Simulation summary

monoclinic InBiSb₂Se₂Te₄ (No. 6) by rVV10 => volume 32.0 Å³/atom